Computed values

crystal, system, method, remark, "F 1s binding energy (referenced to the vacuum level of the adsorbate-free surface, calibrated to one measured line) [eV]"
"Si(100)-(2×1), with one F on each dimer atom", "surface F atom (bonded to Si of the adsorbate; 0.5 Å above the adsorbate-free surface's top heavy atom) beside reacted SiHMe3 (split into C3H9FSi (with F from the slab, with no bond to the surface) and H (on Si)), coverage 0.85 per nm²", HSE06 ΔSCF on r²SCAN+rVV10 geometries, "its lab check passed, but had no case like this; other products may be lower", 691.57